Task: estimate the r2SCAN with HSE06 band edges result for a phosphorus dopant on an oxygen site (PO) in rutile TiO$_2$ (at the chemical-potential limit giving the lowest formation energy, Δμ(P) = -0.02 eV, Δμ(O) = -3.67 eV (elemental references)) (remark: not checked against measurements).
Answer: charge-state +1 formation energy (E$_F$ at the VB maximum) 0.27 eV

Q: What does r2SCAN with HSE06 band edges + a hydrogenic model with r2SCAN's band mass give for Sc on Zn's site in MgZnO2 (space group Pmc21) (an ordered alloy, in the growth that favours it most, with chemical potentials relative to the elements of -4.73 eV for Sc and 0 eV for Zn) (remark: the host itself is unstable; the chemical potentials are unsure; not checked against measurements)?
A: The charge-state 0 formation energy (E$_F$ at the VB maximum) is 1.41 eV.

Q: What does r2SCAN with HSE06 band edges give for a cobalt dopant on an aluminum site (CoAl) in Al$_7$BN$_8$ (space group Cm) (ordered alloy, 4-fold N-coordinated 4b site, mean host bond length 1.90 Å, optimal growth conditions for incorporation on this site, μ(Co) = 0 eV and μ(Al) = -2.23 eV with respect to the elements) (remark: the host itself is unstable; the chemical potentials are unsure; the defect may not keep this charge in a larger cell; an unsure finite-size correction; not checked against measurements)?
A: The charge-state +4 formation energy (E$_F$ at the VB maximum) is -0.01 eV.

Task: estimate the r2SCAN+rVV10 with HSE06 band edges result for an iodine dopant on a sulfur site (IS) in 1T-HfS$_2$ (at the chemical-potential limit giving the lowest formation energy, Δμ(I) = -1.06 eV, Δμ(S) = -1.85 eV (elemental references)) (remark: not converged with the cell's size; not checked against measurements).
Answer: charge-state +1 formation energy (E$_F$ at the VB maximum) -1.05 eV and defect formation energy E^f for a mid-gap Fermi level -0.12 eV

Q: What does r2SCAN with HSE06 band edges give for interstitial C in zinc-blende ZnS (space group F-43m) (in the growth that favours it most, with chemical potentials relative to the elements of 0 eV for C) (remark: a lower state may be missing; the defect may not keep this charge in a larger cell; an unsure finite-size correction; not checked against measurements)?
A: The charge-state +4 formation energy (E$_F$ at the VB maximum) is 3.16 eV.

Q: What does r2SCAN+rVV10 with HSE06 band edges give for Nb on Bi's site in BiSbTe3 (space group P2/m) (an ordered alloy, in the growth that favours it most, with chemical potentials relative to the elements of -1.31 eV for Nb and -0.41 eV for Bi) (remark: an unsure finite-size correction; a lower state may be missing; the defect may not keep this charge in a larger cell; not checked against measurements)?
A: The charge-state -2 formation energy (E$_F$ at the VB maximum) is 2.98 eV.

Q: What does r2SCAN with HSE06 band edges give for K on Be's site in wurtzite BeO (space group P63mc) (in the growth that favours it most, with chemical potentials relative to the elements of -1.59 eV for K and -4.85 eV for Be) (remark: not converged with the cell's size; not checked against measurements)?
A: The charge-state -1 formation energy (E$_F$ at the VB maximum) is 9.07 eV and the defect formation energy E^f for a mid-gap Fermi level is 4.29 eV.

Task: estimate the HSE06 result for a selenium dopant on an oxygen site (SeO) in HfSiO$_4$ (space group I4$_1$/amd) (each chemical potential set to the energy per atom of the pure element) (remark: not checked against measurements).
Answer: charge-state -2 formation energy (E$_F$ at the VB maximum) 19.09 eV

Q: What does HSE06 give for an arsenic dopant on a zinc site (AsZn) in Zn$_4$SeS$_3$ (space group P-43m) (ordered structure, atoms exchanged with the bulk elements) (remark: not checked against measurements)?
A: The charge-state -1 formation energy (E$_F$ at the VB maximum) is 6.31 eV.

Task: estimate the r2SCAN with HSE06 band edges result for a niobium dopant on an indium site (NbIn) in indium aluminum phosphide InAlP$_2$ (space group P-4m2) (at the chemical-potential limit giving the lowest formation energy, Δμ(Nb) = -1.45 eV, Δμ(In) = 0 eV (elemental references)) (remark: the defect may not keep this charge in a larger cell; not checked against measurements).
Answer: charge-state -2 formation energy (E$_F$ at the VB maximum) 7.57 eV

Q: What does r2SCAN with HSE06 band edges give for an arsenic dopant on a fluorine site (AsF) in trigonal YOF (at the chemical-potential limit giving the lowest formation energy, Δμ(As) = 0 eV, Δμ(F) = -4.97 eV (elemental references)) (remark: not checked against measurements)?
A: The charge-state +2 formation energy (E$_F$ at the VB maximum) is -0.75 eV.

Q: What does r2SCAN with HSE06 band edges give for a calcium dopant on a gallium site (CaGa) in zinc-blende GaP (space group F-43m) (at the chemical-potential limit giving the lowest formation energy, Δμ(Ca) = -2.22 eV, Δμ(Ga) = -0.7 eV (elemental references)) (remark: not checked against measurements)?
A: The charge-state 0 formation energy (E$_F$ at the VB maximum) is 2.81 eV, the charge-state -1 formation energy (E$_F$ at the VB maximum) is 3.29 eV and the defect formation energy E^f for a mid-gap Fermi level is 2.16 eV.

Q: What does r2SCAN with HSE06 band edges give for a chromium dopant on a magnesium site (CrMg) in magnesium zinc selenide MgZn$_3$Se$_4$ (space group P-43m) (chemically ordered alloy, growth conditions giving the lowest formation energy, Δμ(Cr) = 0 eV, Δμ(Mg) = -1.47 eV with respect to elemental Cr and Mg) (remark: not checked against measurements)?
A: The charge-state +2 formation energy (E$_F$ at the VB maximum) is -0.46 eV, the charge-state +1 formation energy (E$_F$ at the VB maximum) is -0.18 eV, the charge-state 0 formation energy (E$_F$ at the VB maximum) is 0.79 eV, the charge-state -1 formation energy (E$_F$ at the VB maximum) is 3.01 eV and the defect formation energy E^f for a mid-gap Fermi level is 0.79 eV.

Task: estimate the r2SCAN+rVV10 with HSE06 band edges result for a bismuth dopant on a selenium site (BiSe) in wurtzite CdSe (space group P6$_3$mc) (at the chemical-potential limit giving the lowest formation energy, Δμ(Bi) = 0 eV, Δμ(Se) = -1.45 eV (elemental references)) (remark: the defect may not keep this charge in a larger cell; an unsure finite-size correction; not checked against measurements).
Answer: charge-state +4 formation energy (E$_F$ at the VB maximum) 0.54 eV

Task: estimate the HSE06 result for a vanadium dopant on a tin site in α-SnO (each chemical potential set to the energy per atom of the pure element) (remark: an unsure finite-size correction; a hybrid suits this metal reservoir poorly; not checked against measurements).
Answer: charge-state +1 formation energy (E$_F$ at the VB maximum) -1.61 eV

Task: estimate the r2SCAN with HSE06 band edges result for a beryllium dopant on a gallium site (BeGa) in alpha-Ga$_2$O$_3$ (at the chemical-potential limit giving the lowest formation energy, Δμ(Be) = -4.89 eV, Δμ(Ga) = -3.53 eV (elemental references)) (remark: not checked against measurements).
Answer: charge-state +3 formation energy (E$_F$ at the VB maximum) 0.53 eV, charge-state +2 formation energy (E$_F$ at the VB maximum) 0.91 eV, charge-state +1 formation energy (E$_F$ at the VB maximum) 1.81 eV, charge-state 0 formation energy (E$_F$ at the VB maximum) 3.06 eV, charge-state -1 formation energy (E$_F$ at the VB maximum) 4.16 eV and defect formation energy E^f for a mid-gap Fermi level 1.84 eV